Simulation summary

Formula, Space group, Case, Theory, Remark, Result, measured
ordered Mg2HfSn0.5Si0.5N4, #1, -, SevenNet-0+D3(BJ) (machine-learned potential), -, enthalpy of formation -1.16 eV per atom, -
NbP, P-6m2, +1% biaxial strain in the (0001) plane, PBEsol, -, lattice parameter a 3.324 Å; c-axis length 3.296 Å; ρ 6.524 g cm⁻³; ⟨d_NN⟩ 2.529 Å; d_min(P–first shell) 2.529 Å; longest P–X distance (X = first-shell neighbor) 2.529 Å, "unstrained NbP (tetragonal, I41md): density = 6.5 g/cm³ (298 K)"
rhombohedral NbLiO3, #161, -, PBEsol, -, lattice parameter a 5.132 Å; c-axis length 13.82 Å; ρ 4.673 g cm⁻³; ⟨d_NN⟩ 1.917 Å, "a = 5.148, c = 13.863 Å (hexagonal axes), density = 4.64 g/cm³ (298 K)"
Al2AgTi, #225, -, PET-OMat-S (machine-learned potential), -, G_VRH 29.83 GPa; VRH-averaged elastic modulus E 81.25 GPa; elastic stiffness coefficient c11 119.5 GPa; elastic stiffness coefficient c12 87.30 GPa; elastic stiffness coefficient c44 45.00 GPa; Poisson's ratio (Voigt–Reuss–Hill average) 0.362, -
WAu2S4, #111, -, PBE0@PBE, -, computed lowest direct band-gap energy E_dir 2.367 eV, -
AlGa2Mn, #225, -, revPBE, not the ground state; doubtful: it includes the strain energy of another functional's geometry, enthalpy of formation 0.15 eV per atom, -
GaN, -, +1% uniaxial strain along [0001], PBEsol, -, E(ε) − E(0) 1.186 meV atom⁻¹; uniaxial stress (tension positive) 3.466 GPa, -
Hg2Sb2Te5, P3m1, P3m1 order with 29% unlike pairs, r2SCAN, -, density of states within about 0.4 eV of the Fermi energy 0.372 states/eV per atom, -
Ni, -, -, PBE, -, magnetic moment per atom 0.64 μB per atom, saturation moment per atom = 0.606 μB (at absolute zero)
ordered Sn0.4Si0.6C, #160, "+3% biaxial strain in the (10-10) plane, other dimensions held", PBEsol, -, computed E_gap 0.58 eV, -
rocksalt HfC, -, -, PBE, without LO-TO splitting, top zone-centre optical mode 434 cm⁻¹, -
AlCo4SiO8, #216, -, r2SCAN, -, density of states within about 0.4 eV of the Fermi energy 0.407 states/eV per atom; spin polarization ratio near the Fermi energy -99.97 %; maximum local spin moment 2.697 μ_B, -